Calculated properties

ωB97M-V//ωB97X-D3(BJ) run on gas-phase protolysis Ir(acac)3 + HI → Ir(acac)2I + Hacac, Hacac: acetylacetone (enol), acac: acetylacetonate (remark: this method missed its lab check on transition metals' reaction enthalpies) finished: reaction enthalpy ΔHr (298 K) = 54.0 kJ/mol, ΔG_rxn (100 °C, 1 bar) = 33.0 kJ/mol, ΔG_rxn (200 °C, 1 bar) = 27.0 kJ/mol, ΔG_rxn (300 °C, 1 bar) = 21.1 kJ/mol, ΔG_rxn (400 °C, 1 bar) = 15.2 kJ/mol
GGA-PBEsol run on NH2/H-terminated AlN(10-10) (one NH2 on each surface Al, one H on each surface N), band of the Al-N stretch of NH2 bonded to Al (mixed with the motion of the slab's own bonds; 5 modes per cell) at the reacting site before the step N-H* + N-Hf(NH2)3* → (N)2Hf(NH2)2* + NH3 (earlier: HfCl4 binds at N-H and loses Cl as HCl, then NH3 replaces the grafted group's Cl with NH2, releasing HCl (three times)), computational cell 0.9 nm² in area (remark: another conformer than in r2SCAN+rVV10) finished: intensity-weighted band center in the harmonic approximation = 729 cm⁻¹
transition-state theory on RPBE//r2SCAN+rVV10 run on clean InAs(001) beta2(2x4), reaction H2O(g) → OH* + H* (dissociative adsorption; OH goes to the In atom and H to the As atom) at a threefold atom at the trench's edge and the dimer atom that it bears (bare In and bare As), slab model with a 2.96 nm² lateral cell (remark: r2SCAN+rVV10 missed its lab check on barriers) finished: log10 of the rate in s⁻¹ per unoccupied site for gas-phase reactant at 1 Torr crossing the barrier at 400 °C = -4.2, log10 of the rate in s⁻¹ per unoccupied site for gas-phase reactant at 1 Torr crossing the barrier at 550 °C = -2.9, log10 of the rate in s⁻¹ per unoccupied site for gas-phase reactant at 1 Torr crossing the barrier at 700 °C = -2.0, common logarithm of the rate constant in s⁻¹ for the adsorbed reactant to cross the barrier at 400 °C = 4.2
LAK on r2SCAN geometries run on melt-quenched amorphous InGaZnO4 (quench rate 3 K/ps), O atom (bonded to 1 In and 2 Ga; 2.65 Å from the defect) at interstitial H (charge -1; as H on metal; nearest metals Zn at 1.6 Å, Ga at 1.7 Å, Zn at 3.0 Å, Ga at 3.2 Å and In at 3.3 Å) (remark: such values missed their lab check; a learned potential made the glass; usually not the lowest form at this charge) finished: nuclear quadrupole coupling constant C_Q of ¹⁷O = 3.99 MHz
r2SCAN+rVV10 run on WS2 in P63/mmc, hexagonal, 2H phase, sheared along [-12-10] on (10-10), remaining stresses zero finished: interatomic distance of the most elongated W-S neighbor pair at 0% applied shear strain = 2.406 angstrom, interatomic distance of the most elongated W-S neighbor pair at 1.4% applied shear strain = 2.412 angstrom, interatomic distance of the most elongated W-S neighbor pair at 3.5% applied shear strain = 2.420 angstrom, interatomic distance of the most elongated W-S neighbor pair at 7% applied shear strain = 2.435 angstrom, interatomic distance of the most elongated W-S neighbor pair at 10.5% applied shear strain = 2.449 angstrom
r²SCAN run on NiAl in Pm-3m, cubic, Y diffusion by exchange with a vacancy, from substitutional Y on the Ni sublattice plus an Ni vacancy, the most stable pair having Y on an Al site finished: magnetic moment of Y in the lowest-energy state = 0 Bohr magnetons, defect relaxation volume in the ground state = 17.5 Å^3, nearest yttrium-nickel separation in the lowest-energy state = 2.58 angstrom, nearest yttrium-aluminum separation in the lowest-energy state = 2.84 angstrom
LC-ωPBE-D3(BJ)/SMD//B3LYP-D4 run on Ga–P oxidation by H2O2(aq) in GaP modeled as the Ga(OH)2(H2O)-PH2 cluster, multistep oxidation, 1 extra explicit water, 1 M etchant (remark: this method missed its lab check; B3LYP-D4 and ωB97M-V disagree, so the saddle may be misplaced; the metal has fewer neighbors than in many solids, so may react far more easily than its film; the metal may hold too few waters; ωB97M-V's barriers on metals are below measured ones) finished: maximum Gibbs energy rise from the reactants or any minimum to a later transition state at 25 °C = 120.5 kJ/mol, log10(k_Eyring/s⁻¹) per bond at 25 °C with 1 mol/L etchant = -8.3
harmonic transition-state theory on RPBE//rev-vdW-DF2 run on (CH3)3CNH2* → CH3C(CH2)(CH3)NH2* + H* on Rh(111) with 1.3 hfac ligands per nm² preadsorbed, 1.57 nm² cell, hfac: hexafluoroacetylacetonate (remark: may be too fast, as any rise to the separated fragments isn't counted) finished: 200 °C forward rate constant, log10(k/s⁻¹) = 6.7, 300 °C forward rate constant, log10(k/s⁻¹) = 7.8, 400 °C forward rate constant, log10(k/s⁻¹) = 8.7
binary-encounter-Bethe (BEB) theory on G0W0 levels//ωB97X-D3(BJ) run on gaseous BeO, name: beryllium monoxide (remark: not checked against measurements) finished: total electron ionization cross section at 100 eV = 4.39 Å², total electron ionization cross section at 200 eV = 3.51 Å², total electron ionization cross section at 500 eV = 2.09 Å², total electron ionization cross section at 1000 eV = 1.27 Å²
r2SCAN on HSE06 geometries run on 4H-SiC in P63mc, hexagonal, v(C)-S(C) associate, 4H polytype, charge +1, spin 1/2, on the hexagonal site of C and the quasi-cubic site of C, about Cs symmetry, nucleus: C with 4 Si at 1.87 to 1.90 Å, 1.88 Å from the atom with the most spin, mean of 2 alike (remark: in a test radical the isotropic part was over 25% off the all-electron value) finished: ¹³C isotropic hyperfine parameter a_iso = 31.3 MHz, axial component b of the carbon-13 hyperfine tensor (A∥ = a + 2b) = 7.67 MHz
GGA-PBEsol run on Ir(111), with a quarter layer of O in fcc hollows (2×2), band of the umbrella of CH3 bonded to C (mixed with the C-C stretch of CH bonded to two C and Ru; bend of CH bonded to two C and Ru; one mode per cell) at the reacting site after the step Ru(EtCp)2 → C14H17Ru* + H* (Ru(EtCp)2 dissociates at a C-H bond of an ethyl's CH3), 1.0 nm² cell (remark: such values missed their lab check in r2SCAN+rVV10; the product may have lower forms) finished: harmonic frequency = 1335 cm⁻¹
GGA-PBEsol run on a single Ag adatom on Ta(110) under 3% of biaxial tension (remark: the same calculation in r2SCAN+rVV10 missed its lab check on metal adatoms) finished: Eb of the adatom relative to the free atom (negative = bound) = -3.356 eV
r2SCAN on HSE06 geometries run on α-Al2O3 in R-3c, rhombohedral, v(Al)-C(Al) associate, charge +3, spin 5/2, about C1 symmetry, nucleus: O with 4 Al at 1.87 to 1.98 Å, 9.23 Å from the atom with the most spin (remark: in a test radical the isotropic part was over 25% off the all-electron value) finished: isotropic ¹⁷O hyperfine constant A_iso = -6.46 MHz, ¹⁷O dipolar hyperfine coupling T (A∥ = a_iso + 2T) = -5.12 MHz
r²SCAN run on Be-doped cubic BN (F-43m) with 3.12% of the B sites substituted (2.7×10²¹ cm⁻³), neutral dopants in a periodic supercell, undoped r2SCAN lattice parameters, without SOC (remark: not checked against measurements) finished: number of delocalised holes introduced per dopant = 1
r2SCAN+rVV10 run on vitreous SnO2, reaction Sn-O + NH3 → Sn-NH2 + H-O of one molecule with one Sn-O bond, a single 2.04 Å bond, picked for its low product energy, between the attacked Sn (bound to 6 O) and the leaving O (bound to 2 Sn, bond angle 141°) (remark: this method missed its lab check on reaction energies; a learned potential made the glass; other bonds change too; the search is unsure in glasses with a metal) finished: G(products) − G(reactants) at 25 °C with each gas at 1 bar = -0.31 eV, G(products) − G(reactants) at 400 °C with each gas at 1 bar = 0.39 eV, G(products) − G(reactants) at 900 °C with each gas at 1 bar = 1.31 eV
HSE06 ΔSCF on r2SCAN+rVV10 geometries run on wurtzite ZnO(10-10) bearing 11.9 F per nm² after fluorination, surface O atom (bonded to 3 Zn, and to Xe of the adsorbate; 1.4 Å below the adsorbate-free surface's top heavy atom) beside reacted XeF2 (split into FXe (on O) and F (on Zn)), at a coverage of 0.75/nm² (remark: its lab check passed, but had no case like this; the surface is metastable, as it has a lower form; other products may be lower) finished: O 1s BE (vs. E_vac of the adsorbate-free surface, one-point calibration to experiment) = 537.56 eV, O 1s CLS relative to the substrate component = 0.32 eV
r²SCAN run on amorphous Ga-Zn oxide (Ga:Zn = 1:1), O atom (bonded to 2 Ga and 1 Zn; 3.15 Å from the defect) at an O vacancy (charge +2; the missing O was bonded to 2 Ga and 1 Zn; nearest metals Zn at 1.6 Å, Ga at 2.2 Å, Ga at 2.6 Å, Zn at 3.2 Å and Ga at 3.3 Å) (remark: not checked against measurements; a learned potential made the glass; includes a lasting rearrangement of the glass; without the cell's charged background, about 0.2 eV higher per unit of positive charge; with the core hole its sign may differ) finished: ΔEB(O 1s, initial state) with respect to the pristine-film O average = 0.09 eV, initial-state O 1s core-level binding energy shift relative to the same atom in the defect-free structure = 0.24 eV
r²SCAN run on Si in Fd-3m, interstitial Pt at the 90° Shockley partial, Burgers vector 1/6⟨112⟩, line along ⟨110⟩, glide plane (111), core structure: glide set, with the single-period reconstruction, one defect per 15.4 Å of line (remark: this method missed its lab check; the clean core has a lower form, which was corrected for) finished: defect–dislocation interaction energy, attraction counted as positive, Fermi energy 0.08 eV above the valence band edge = 1.20 eV, defect–dislocation interaction energy, attraction counted as positive, Fermi energy 0.59 eV above the valence band edge = 1.20 eV
PBEsol on HSE06 geometries run on zinc-blende BN, C(N)-C(N) associate, charge -1, spin 1/2, about C2v symmetry, nucleus: B with 2 N at 1.55 Å and 2 C at 1.62 Å, 1.62 Å from the atom with the most spin finished: ¹¹B isotropic HFCC = -11.0 MHz, ¹¹B anisotropic hyperfine constant b (A∥ = a + 2b) = 13.1 MHz, boron-11 quadrupole coupling constant (QCC) = -0.53 MHz, Voronoi atomic spin population ρ = 0.116 electrons
PBEsol on HSE06 geometries run on wurtzite GaN in P63mc, hexagonal, Sc(Ga)-Mn(Ga) associate, charge 0, spin 2, about Cs symmetry, nucleus: Ga with 4 N at 1.94 to 1.96 Å, 3.12 Å from the atom with the most spin, mean of 2 alike finished: ⁶⁹Ga quadrupole coupling constant = 5.82 MHz, Voronoi atomic spin population ρ = 0.006 electrons
PBE0-D3(BJ) on r2SCAN+rVV10 geometries run on vitreous Ga2O3, reaction Ga-O + H2 → Ga-H + H-O of one molecule with one Ga-O bond, for one 1.79 Å Ga–O bond chosen for its low-energy transition state, attacked Ga coordinated by 4 O, leaving O by 2 Ga, Ga–O–Ga angle 103° (remark: a learned potential made the glass; reducing the cations instead may be far more favourable) finished: theoretical zone-centre energy gap of the cell at the reaction's saddle point = 4.66 eV, theoretical Γ-point band gap of the product supercell = 4.34 eV
rev-vdW-DF2 run on Ru(CH2CHCHCH2) adsorbed on Ru(10-15) precovered with 8.9 O per nm², 1.35 nm² cell (remark: this method missed its lab check on clean surfaces; the layer rearranges into a higher form than its reference, and a lower one may exist; the search may have missed a lower arrangement of the layer) finished: ΔEf (vs. Ru(s), CH4(g), H2(g)) = 3.56 eV
PBE0-D3(BJ) on r2SCAN+rVV10 geometries run on a-SiO_x with x = 1.75 (simulation cell: Si40O70), one triplet O2 molecule (remark: not checked against measurements; the glass is a bond-switching model; the search can miss sites where the gas takes an electron or reacts) finished: incorporation energy at the lowest-energy site (relative to the isolated gas species, negative if bound, median of 5 supercells) = -0.24 eV
r2SCAN ΔSCF on r2SCAN+rVV10 geometries run on beta-Si3N4 (0001) (clean surface), C atom (bonded to H and C, and to Si of the surface) of intact adsorbed dicobalt hexacarbonyl tert-butylacetylene, at a coverage of 0.67/nm² (remark: not checked against measurements; the surface is metastable, as it has a lower form; partly dissociated, with a bond stretched by over 18%; at best metastable, as a reacted form is lower; a bond of the surface opens) finished: core-level C 1s binding-energy shift (relative to C bonded to H, C and 2 Co in gaseous CCTBA) = -2.38 eV, initial-state part of the C 1s shift (relative to C bonded to H, C and 2 Co in gaseous CCTBA) = -1.67 eV, final-state (screening) part of the C 1s shift (relative to C bonded to H, C and 2 Co in gaseous CCTBA) = -0.71 eV